Within binary-encounter-Bethe (BEB) theory on Hartree-Fock orbitals with an ωB97M-V threshold, gaseous CaO (name: calcium monoxide) (remark: not checked against measurements) is found to have a Maxwellian-averaged ionization rate coefficient at an electron temperature of 2 eV of 2e-15 m³/s, a Maxwellian-averaged ionization rate coefficient at an electron temperature of 3 eV of 8.5e-15 m³/s, a Maxwellian-averaged ionization rate coefficient at an electron temperature of 5 eV of 3.1e-14 m³/s and a Maxwellian-averaged ionization rate coefficient at an electron temperature of 10 eV of 9.5e-14 m³/s.
Within binary-encounter-Bethe (BEB) theory on Hartree-Fock orbitals with an ωB97M-V threshold, gaseous MoCl4(OMe) (name: tetrachloro(methoxo)molybdenum) (remark: not checked against measurements; its ionization threshold is unsure; Hartree-Fock's electronic state may differ from DFT's) is found to have a Maxwellian-averaged ionization rate coefficient at an electron temperature of 2 eV of 3.2e-16 m³/s, a Maxwellian-averaged ionization rate coefficient at an electron temperature of 3 eV of 3.1e-15 m³/s, a Maxwellian-averaged ionization rate coefficient at an electron temperature of 5 eV of 2.3e-14 m³/s and a Maxwellian-averaged ionization rate coefficient at an electron temperature of 10 eV of 1.3e-13 m³/s.
Within binary-encounter-Bethe (BEB) theory on Hartree-Fock orbitals with an ωB97M-V threshold, gaseous Si(OH)(OMe)3 (name: hydroxytrimethoxysilane) (remark: not checked against measurements) is found to have a Maxwellian-averaged ionization rate coefficient at an electron temperature of 2 eV of 1.9e-16 m³/s, a Maxwellian-averaged ionization rate coefficient at an electron temperature of 3 eV of 1.9e-15 m³/s, a Maxwellian-averaged ionization rate coefficient at an electron temperature of 5 eV of 1.5e-14 m³/s and a Maxwellian-averaged ionization rate coefficient at an electron temperature of 10 eV of 9.3e-14 m³/s.
Within binary-encounter-Bethe (BEB) theory on Hartree-Fock orbitals with an ωB97M-V threshold, gaseous SnMe3Ph (name: trimethyl(phenyl)tin) (remark: not checked against measurements) is found to have a Maxwellian-averaged ionization rate coefficient at an electron temperature of 2 eV of 8.1e-16 m³/s, a Maxwellian-averaged ionization rate coefficient at an electron temperature of 3 eV of 5.9e-15 m³/s, a Maxwellian-averaged ionization rate coefficient at an electron temperature of 5 eV of 3.6e-14 m³/s and a Maxwellian-averaged ionization rate coefficient at an electron temperature of 10 eV of 1.8e-13 m³/s.
Within binary-encounter-Bethe (BEB) theory on Hartree-Fock orbitals with an ωB97M-V threshold, gaseous CF2=C=CF2 (name: tetrafluoroallene) (remark: not checked against measurements) is found to have a Maxwellian-averaged ionization rate coefficient at an electron temperature of 2 eV of 1e-16 m³/s, a Maxwellian-averaged ionization rate coefficient at an electron temperature of 3 eV of 9e-16 m³/s, a Maxwellian-averaged ionization rate coefficient at an electron temperature of 5 eV of 6.3e-15 m³/s and a Maxwellian-averaged ionization rate coefficient at an electron temperature of 10 eV of 3.9e-14 m³/s.
gaseous PtO(OH)2 (name: dihydroxooxoplatinum) was studied in binary-encounter-Bethe (BEB) theory on Hartree-Fock orbitals with an ωB97M-V threshold (remark: not checked against measurements; Hartree-Fock's electronic state may differ from DFT's), where its Maxwellian-averaged ionization rate coefficient at an electron temperature of 2 eV equals 1.3e-16 m³/s, its Maxwellian-averaged ionization rate coefficient at an electron temperature of 3 eV equals 1.2e-15 m³/s, its Maxwellian-averaged ionization rate coefficient at an electron temperature of 5 eV equals 8.7e-15 m³/s and its Maxwellian-averaged ionization rate coefficient at an electron temperature of 10 eV equals 5.2e-14 m³/s.
gaseous CuCp(PF3) (name: (cyclopentadienyl)(trifluorophosphine)copper) was studied in binary-encounter-Bethe (BEB) theory on Hartree-Fock orbitals with an ωB97M-V threshold (remark: not checked against measurements; Hartree-Fock's electronic state may differ from DFT's), where its Maxwellian-averaged ionization rate coefficient at an electron temperature of 2 eV equals 7.5e-16 m³/s, its Maxwellian-averaged ionization rate coefficient at an electron temperature of 3 eV equals 4.3e-15 m³/s, its Maxwellian-averaged ionization rate coefficient at an electron temperature of 5 eV equals 2.2e-14 m³/s and its Maxwellian-averaged ionization rate coefficient at an electron temperature of 10 eV equals 1.1e-13 m³/s.
gaseous CFClBrI (name: bromochlorofluoroiodomethane) was studied in binary-encounter-Bethe (BEB) theory on Hartree-Fock orbitals with an ωB97M-V threshold (remark: not checked against measurements), where its Maxwellian-averaged ionization rate coefficient at an electron temperature of 2 eV equals 3.9e-16 m³/s, its Maxwellian-averaged ionization rate coefficient at an electron temperature of 3 eV equals 3.2e-15 m³/s, its Maxwellian-averaged ionization rate coefficient at an electron temperature of 5 eV equals 2.1e-14 m³/s and its Maxwellian-averaged ionization rate coefficient at an electron temperature of 10 eV equals 1e-13 m³/s.
gaseous FeH2(CO)2 (name: dicarbonyldihydridoiron) was studied in binary-encounter-Bethe (BEB) theory on Hartree-Fock orbitals with an ωB97M-V threshold (remark: not checked against measurements; Hartree-Fock's electronic state may differ from DFT's), where its Maxwellian-averaged ionization rate coefficient at an electron temperature of 2 eV equals 2.5e-16 m³/s, its Maxwellian-averaged ionization rate coefficient at an electron temperature of 3 eV equals 1.8e-15 m³/s, its Maxwellian-averaged ionization rate coefficient at an electron temperature of 5 eV equals 1.1e-14 m³/s and its Maxwellian-averaged ionization rate coefficient at an electron temperature of 10 eV equals 5.6e-14 m³/s.
gaseous PMe2(NHMe) (name: dimethyl(methylamino)phosphine) was studied in binary-encounter-Bethe (BEB) theory on Hartree-Fock orbitals with an ωB97M-V threshold (remark: not checked against measurements), where its Maxwellian-averaged ionization rate coefficient at an electron temperature of 2 eV equals 5.3e-16 m³/s, its Maxwellian-averaged ionization rate coefficient at an electron temperature of 3 eV equals 3.6e-15 m³/s, its Maxwellian-averaged ionization rate coefficient at an electron temperature of 5 eV equals 2.1e-14 m³/s and its Maxwellian-averaged ionization rate coefficient at an electron temperature of 10 eV equals 1e-13 m³/s.
gaseous SnH2(OH)2 (name: dihydridodihydroxotin) was studied in binary-encounter-Bethe (BEB) theory on Hartree-Fock orbitals with an ωB97M-V threshold (remark: not checked against measurements), where its Maxwellian-averaged ionization rate coefficient at an electron temperature of 2 eV equals 1e-16 m³/s, its Maxwellian-averaged ionization rate coefficient at an electron temperature of 3 eV equals 1e-15 m³/s, its Maxwellian-averaged ionization rate coefficient at an electron temperature of 5 eV equals 8.1e-15 m³/s and its Maxwellian-averaged ionization rate coefficient at an electron temperature of 10 eV equals 4.8e-14 m³/s.
gaseous BCl3(AsH3) (name: (arsine)trichloroboron) was studied in binary-encounter-Bethe (BEB) theory on Hartree-Fock orbitals with an ωB97M-V threshold (remark: not checked against measurements), where its Maxwellian-averaged ionization rate coefficient at an electron temperature of 2 eV equals 3e-16 m³/s, its Maxwellian-averaged ionization rate coefficient at an electron temperature of 3 eV equals 2.9e-15 m³/s, its Maxwellian-averaged ionization rate coefficient at an electron temperature of 5 eV equals 2e-14 m³/s and its Maxwellian-averaged ionization rate coefficient at an electron temperature of 10 eV equals 1.1e-13 m³/s.
gaseous CrS2 (name: chromium disulfide) was studied in binary-encounter-Bethe (BEB) theory on Hartree-Fock orbitals with an ωB97M-V threshold (remark: not checked against measurements; its ionization threshold is unsure; Hartree-Fock's electronic state may differ from DFT's; spin-contaminated), where its Maxwellian-averaged ionization rate coefficient at an electron temperature of 2 eV equals 5.4e-16 m³/s, its Maxwellian-averaged ionization rate coefficient at an electron temperature of 3 eV equals 3.8e-15 m³/s, its Maxwellian-averaged ionization rate coefficient at an electron temperature of 5 eV equals 2.1e-14 m³/s and its Maxwellian-averaged ionization rate coefficient at an electron temperature of 10 eV equals 9e-14 m³/s.
gaseous Nb(NH2)3 (name: triamidoniobium) was studied in binary-encounter-Bethe (BEB) theory on Hartree-Fock orbitals with an ωB97M-V threshold (remark: not checked against measurements; Hartree-Fock's electronic state may differ from DFT's), where its Maxwellian-averaged ionization rate coefficient at an electron temperature of 2 eV equals 9.9e-16 m³/s, its Maxwellian-averaged ionization rate coefficient at an electron temperature of 3 eV equals 5.2e-15 m³/s, its Maxwellian-averaged ionization rate coefficient at an electron temperature of 5 eV equals 2.5e-14 m³/s and its Maxwellian-averaged ionization rate coefficient at an electron temperature of 10 eV equals 1.1e-13 m³/s.
gaseous GaMe2(NMe2) (name: (dimethylamido)dimethylgallium) was studied in binary-encounter-Bethe (BEB) theory on Hartree-Fock orbitals with an ωB97M-V threshold (remark: not checked against measurements), where its Maxwellian-averaged ionization rate coefficient at an electron temperature of 2 eV equals 5.9e-16 m³/s, its Maxwellian-averaged ionization rate coefficient at an electron temperature of 3 eV equals 3.9e-15 m³/s, its Maxwellian-averaged ionization rate coefficient at an electron temperature of 5 eV equals 2.3e-14 m³/s and its Maxwellian-averaged ionization rate coefficient at an electron temperature of 10 eV equals 1.2e-13 m³/s.
Within binary-encounter-Bethe (BEB) theory on Hartree-Fock orbitals with an ωB97M-V threshold, gaseous Ga(EtCp) (name: (ethylcyclopentadienyl)gallium) (remark: not checked against measurements) is found to have a Maxwellian-averaged ionization rate coefficient at an electron temperature of 2 eV of 1e-15 m³/s, a Maxwellian-averaged ionization rate coefficient at an electron temperature of 3 eV of 6.2e-15 m³/s, a Maxwellian-averaged ionization rate coefficient at an electron temperature of 5 eV of 3.2e-14 m³/s and a Maxwellian-averaged ionization rate coefficient at an electron temperature of 10 eV of 1.5e-13 m³/s.